Computed values

compound & symmetry & system & method & remark & result \\
\hline
Sc6GeAs2Te3 & P-1 & neutral Ge-on-Sc antisite (next to 3 As and 3 Te), 36-atom cell & DFT-PBEsol & - & density of states within about 0.4 eV of the Fermi energy 0.346 states/eV per atom \\
monoclinic Hf$_2$Sn$_2$S$_7$Se & Pm & aluminum-on-tin substitution ($\mathrm{Al_{Sn}}$) (next to 4 S and 2 Se), site fraction 1/4 & r2SCAN+D3(BJ) & - & unit-cell parameter a 6.372 Å; unit-cell edge length b 3.595 Å; lattice parameter c 11.98 Å; average nearest-neighbor distance at the 6-coordinate dopant site 2.498 Å; ΔV/V (per-atom volumes) -2.409 % \\
orthorhombic YZn$_2$Ge$_2$ (001) & Cmcm & film 6.0 angstroms in thickness & mBEEF & doubtful: it includes the strain energy of another functional's geometry & surface energy 1.09 J/m2 \\
BaCaPb & P4/nmm & - & SevenNet-0 (machine-learned potential) & doubtful: it relaxed to a cell whose proportions differ from the given one's by over 8% & stiffness matrix element C44 9.80 GPa; Poisson's ratio (Hill) 0.336; polycrystalline longitudinal sound velocity 2.680 km s⁻¹; aggregate shear-wave velocity V$_S$ 1.331 km s⁻¹; elastic Debye temperature θ$_D$ 129.6 K \\
hexagonal Mg$_3$Ir$_2$PdIn$_3$ (10$\bar{1}$0) & P$\bar{6}$2m & film 6.6 angstroms in thickness & DFT-r2SCAN & - & work function Φ 4.15 eV \\
trigonal CdZn$_5$Te$_6$ & P3m1 & neutral tellurium monovacancy ($\mathrm{V_{Te}}$) (site 5 of 6), 36-site supercell, all Δμ = 0 relative to the elemental phases & r2SCAN+SOC & doubtful: it includes the strain energy of another functional's geometry & energy of formation 3.33 eV \\
MoSiC2 & R3m & neutral C-on-Mo antisite, 28-atom cell, from the pure elements & DFT-PBEsol & - & energy of formation 2.03 eV \\
rhombohedral Mg$_2$IrCu$_3$ & R$\bar{3}$m & - & DFT-r2SCAN & - & density of states within about 0.4 eV of the Fermi energy 0.416 states/eV per atom \\